Within PBEsol, the (100) surface of InAu2Sb (space group Pmmn) (6.6 Å film) is found to have a ⟨d<sub>NN</sub>⟩ of 2.758 Å, a vertical distance between the film's topmost and bottommost nuclei of 4.602 Å and a shortest interatomic distance of 2.718 Å. the WCo(11-20) surface (space group R-3m) (4.0 Å film) was studied in r²SCAN, where its ⟨d<sub>NN</sub>⟩ equals 2.381 Å, its vertical distance between the film's topmost and bottommost nuclei equals 2.352 Å and its shortest interatomic distance equals 2.213 Å. Within r²SCAN, the HfZr<sub>2</sub>N(11-20) surface (space group R-3m) (4.8 Å film) is found to have a ⟨d<sub>NN</sub>⟩ of 2.342 Å, a vertical distance between the film's topmost and bottommost nuclei of 3.118 Å and a shortest interatomic distance of 2.072 Å. Within r²SCAN, the Sc<sub>2</sub>AsSe(11-20) surface (space group R-3m) (9.5 Å film) is found to have a ⟨d<sub>NN</sub>⟩ of 2.657 Å, a vertical distance between the film's topmost and bottommost nuclei of 7.998 Å and a shortest interatomic distance of 2.562 Å. Within r²SCAN, the MoP(110) surface (space group I4<sub>1</sub>md) (7.9 Å film) is found to have a ⟨d<sub>NN</sub>⟩ of 2.370 Å, a vertical distance between the film's topmost and bottommost nuclei of 6.896 Å and a shortest interatomic distance of 2.288 Å. The (11-20) surface of Ba3AlN3 (space group P63/m) (8.0 Å film) was studied in r²SCAN, where its ⟨d<sub>NN</sub>⟩ equals 2.107 Å, its vertical distance between the film's topmost and bottommost nuclei equals 8.284 Å and its shortest interatomic distance equals 1.805 Å. the Ga<sub>2</sub>Al(001) surface (space group P4/mmm) (12.2 Å film) was studied in r²SCAN, where its ⟨d<sub>NN</sub>⟩ equals 2.715 Å, its vertical distance between the film's topmost and bottommost nuclei equals 10.05 Å and its shortest interatomic distance equals 2.535 Å. Within r²SCAN, the LaYRhCu(110) surface (space group F-43m) (9.9 Å film) is found to have a ⟨d<sub>NN</sub>⟩ of 2.773 Å, a vertical distance between the film's topmost and bottommost nuclei of 8.086 Å and a shortest interatomic distance of 2.656 Å.